Computed values

1. BiSb3Te6 [R3m]: LAK (remark: doubtful: it includes the strain energy of another functional's geometry) formation energy from the elements -0.02 eV/atom
2. IrCoAl2 [Fm-3m]: SevenNet-0 (machine-learned potential) formation energy from the elements -0.81 eV/atom